Simulation summary

[HSE06+D3(BJ)] GeSSe (P3m1, trigonal), sheet, number of layers: 2 (remark: doubtful: the step to a band edge, which was taken from another method's bands, may not hold here): ionization energy = 5.93 eV
[PBEsol] ordered W0.5Mo0.5S0.5Te1.5 (Pmc21, orthorhombic), sheet, 1L nanosheet (remark: doubtful): ionization energy = 4.70 eV
[HSE06@PBE] HfSSe (P21/m, monoclinic), sheet, number of layers: 2: ionization energy = 6.31 eV
[r²SCAN] intermetallic Li3LaBi2 (10-10) surface (P-3m1, trigonal), 16.2 Å thick film: ionization energy = 3.85 eV
[PBEsol] GaSb, (110) film, about 13 Å thick: ionization energy = 4.53 eV
[PBE] Ga2Al2N3P (11-20) surface (P3m1, trigonal), 8.3 Å thick film: ionization energy = 4.66 eV
[rVV10] fluorite CdF2 (111) surface, 9.3 Å thick film: ionization energy = 8.37 eV; vs experimental value: CdF2 (Fm-3m): ionisation energy 11.7 eV (photoemission threshold, Ar-sputtered and annealed surface, UPS)
[RPBE+D3] zinc-blende CdO (110) surface, 7.3 Å thick film: ionization energy = 5.56 eV